{"compound": "3C-SiC", "system": "N_i, 3C polytype, charge 0, spin 1/2, about C2v symmetry, nucleus: C with 1 N at 1.38 Å and 2 Si at 1.79 Å, with the most spin", "method": "r²SCAN on HSE06 geometries", "N↑ − N↓ in the atom's Voronoi cell [electrons]": 0.677}
{"compound": "zinc-blende SiGe", "system": "nearest-neighbor P_Ge–V_Si pair, an ordered alloy, charge -1, spin 1, about C3v symmetry, nucleus: Si with 4 Ge at 2.40 to 2.41 Å, 2.41 Å from the atom with the most spin, mean of 3 alike", "method": "PBEsol on HSE06 geometries", "remark": "the ground state is unsure", "N↑ − N↓ in the atom's Voronoi cell [electrons]": 0.030}
{"compound": "diamond cubic Si", "space_group": "Fd-3m", "system": "S on Si's site next to interstitial O, charge +1, spin 1/2, about C1 symmetry, nucleus: Si with 4 Si at 2.35 to 2.36 Å, 3.66 Å from the atom with the most spin", "method": "r²SCAN on HSE06 geometries", "N↑ − N↓ in the atom's Voronoi cell [electrons]": 0.026}
{"compound": "α-quartz SiO2", "space_group": "P3221", "system": "F on O's site next to F on O's site, charge +1, spin 1/2, about C1 symmetry, nucleus: F with 1 Si at 1.59 Å, part of the defect, 2.68 Å from the atom with the most spin", "method": "PBEsol on HSE06 geometries", "remark": "this charge is never the stable one", "N↑ − N↓ in the atom's Voronoi cell [electrons]": 0.113}
{"compound": "monoclinic HfO2", "system": "nearest-neighbor Al_Hf–F_O pair, charge +1, spin 1/2, on the O site with 3 Hf at a mean 2.08 Å, about C1 symmetry, nucleus: Hf with 6 O at 2.02 to 2.23 Å and 1 F at 2.21 Å, 2.19 Å from the atom with the most spin", "method": "r²SCAN on HSE06 geometries", "remark": "a lower, rearranged state exists", "N↑ − N↓ in the atom's Voronoi cell [electrons]": -0.006}
{"compound": "bixbyite In2O3", "space_group": "Ia-3", "system": "F on O's site next to a vacancy of In, charge -1, spin 1/2, on the In site with 6 O at a mean 2.19 Å, about C1 symmetry, nucleus: In with 6 O at 2.05 to 2.28 Å, 2.28 Å from the atom with the most spin", "method": "r²SCAN on HSE06 geometries", "remark": "this charge is never the stable one", "N↑ − N↓ in the atom's Voronoi cell [electrons]": -0.005}
{"compound": "beta-Si3N4", "system": "nearest-neighbor B_Si–C_N pair, charge +1, spin 1/2, on the N site with 3 Si at a mean 1.73 Å, about C1 symmetry, nucleus: Si with 4 N at 1.70 to 1.90 Å, 2.71 Å from the atom with the most spin", "method": "DFT-HSE06", "N↑ − N↓ in the atom's Voronoi cell [electrons]": 0.006, "local s-channel spin population (PAW-sphere projection) [electrons]": 0.001, "p-orbital spin population in the atom's PAW sphere [electrons]": 0.001, "d contribution to the site's PAW-sphere spin magnetisation [electrons]": 0.001}
{"compound": "HfZrO4", "space_group": "Pc", "system": "nearest-neighbor V_O–V_O pair, polar orthorhombic phase, Hf and Zr in alternate (001) planes, charge +1, spin 1/2, on the O site with 1 Hf and 2 Zr at a mean 2.11 Å and the O site with 2 Hf and 2 Zr at a mean 2.19 Å, about C1 symmetry, nucleus: Hf with 6 O at 2.03 to 2.24 Å, 3.91 Å from the atom with the most spin", "method": "DFT-HSE06", "N↑ − N↓ in the atom's Voronoi cell [electrons]": 0.180, "local s-channel spin population (PAW-sphere projection) [electrons]": 0.003, "p-orbital spin population in the atom's PAW sphere [electrons]": 0.005, "d contribution to the site's PAW-sphere spin magnetisation [electrons]": 0.070}
{"compound": "monoclinic ZrO2", "space_group": "P21/c", "system": "nearest-neighbor V_O–V_O pair, charge -1, spin 1/2, on the O site with 4 Zr at a mean 2.21 Å and the O site with 4 Zr at a mean 2.21 Å, about Ci symmetry, nucleus: Zr with 5 O at 2.06 to 2.26 Å, with the most spin, mean of 2 alike", "method": "DFT-HSE06", "N↑ − N↓ in the atom's Voronoi cell [electrons]": 0.286, "local s-channel spin population (PAW-sphere projection) [electrons]": 0.017, "p-orbital spin population in the atom's PAW sphere [electrons]": 0.004, "d contribution to the site's PAW-sphere spin magnetisation [electrons]": 0.135, "atomic f spin population ρ_f (PAW sphere) [electrons]": 0.001}
{"compound": "InP", "system": "nearest-neighbor V_In–V_P pair, charge -1, spin 1/2, about C3v symmetry, nucleus: P with 3 In at 2.51 to 2.53 Å, 4.83 Å from the atom with the most spin, mean of 3 alike", "method": "DD-PBE0 on HSE06 geometries", "remark": "this charge is never the stable one", "N↑ − N↓ in the atom's Voronoi cell [electrons]": 0.005}